Cl on O's site in amorphous Ga-Zn oxide (Ga:Zn = 2:1) (at an O site originally bonded to Ga at 1.94 Å, Zn at 1.97 Å, Zn at 1.98 Å, Ga at 2.13 Å) was studied in HISS (remark: a learned potential made the glass; not checked against measurements; one site in one model), where its ΔE_rxn of O vacancy filling (½Cl2 reference, charge 0 → +1, EF = EC, negative when favored) equals -1.66 eV and its ΔE_rxn of O vacancy filling (½Cl2 reference, charge +2 → +1, EF = EC, negative when favored) equals -3.03 eV.